[HSE06] diamond cubic silicon, Yᵢ, charge +1, spin 1, about C3v symmetry, nucleus: Si with 4 Si at 2.35 to 2.36 Å, 5.99 Å from the atom with the most spin, mean of 3 alike (remark: the ground state is unsure): atomic spin population (Voronoi partitioning) = 0.007 electrons, s contribution to the site's PAW-sphere spin magnetisation = 0.002 electrons, net p-electron spin within the atom's projector augmented-wave sphere = 0.001 electrons